Calculated properties

Crystal	Symmetry	System	Method	Remark	Electron affinity [eV]
AcPtI	-	Br substituting for I in a sheet, 25% Br	LDA	doubtful	4.01
tin(II) monofluorophosphate	P21/c, no. 14	sheet, 2L	LDA	-	3.27